Task: estimate the SG4 result for a Ta dopant on a Nb site (site 1 of 3) in Nb5Ru (#12) (1 in 20) (remark: doubtful: it includes the strain energy of another functional's geometry).
Answer: energy of substitution -0.10 eV

Q: What does DFT-r2SCAN give for MgZnVO4 (#74)?
A: The average distance between Zn and its 6 nearest neighbours is 2.094 Å.

Q: What does DFT-r2SCAN give for a Ge dopant on a Si site (next to 6 Sc and 3 Zr) in ScZrSi (#157) (1 in 18)?
A: The DOS within ~0.4 eV of EF is 0.995 states/eV per atom.

Task: estimate the DFT-HSE06 result for Mo2RuTe4 (#2).
Answer: calculated direct band gap 0.541 eV and directionally averaged hole effective mass (harmonic mean) 0.346 mₑ

Task: estimate the MS1 result for NaCd2InS4 (#121).
Answer: electron effective mass m* 0.22 mₑ

Task: estimate the DFT-PBEsol result for a neutral Te-on-Ag antisite in AgAlSiTe4 (I-4) (35-atom cell, from the pure elements).
Answer: energy of formation 1.95 eV

Task: estimate the r2SCAN+rVV10 result for Sn substituting for Fe (site 2 of 2) in angelellite (Fe4As2O11) (P-1) (1 in 8) (remark: not the ground state).
Answer: total magnetic moment per cell 34 Bohr magnetons and maximum atom-resolved spin moment 3.982 Bohr magnetons

Q: What does DFT-HSE06 give for HgZnSTe (P-4m2)?
A: The calculated largest spacing between adjacent energy levels near the Fermi level is 0.758 eV and the calculated occupied-unoccupied gap is 0.758 eV.

Task: estimate the vdW-DF3-opt2 result for a 2D form of TiP2O6F2 (#147) (1 layer).
Answer: E_vac − E_VBM 8.77 eV

Task: estimate the SCAN+rVV10 result for a Sn dopant on a C site (site 3 of 3) in 6H-SiC (1 in 24) (remark: doubtful: it includes the strain energy of another functional's geometry).
Answer: energy of substitution 8.93 eV

Task: estimate the PET-OMat-S (machine-learned potential) result for the neutral Hf vacancy (site 2 of 4) in Hf4SSe3Te4 (#6) (24-atom cell, from the pure elements) (remark: doubtful: it includes the strain energy of another functional's geometry).
Answer: energy of formation 4.34 eV

Task: estimate the SevenNet-0 (machine-learned potential) result for As substituting for Te in Pb2CdSeTe2 (P-3m1) (1 in 8).
Answer: energy of substitution 0.95 eV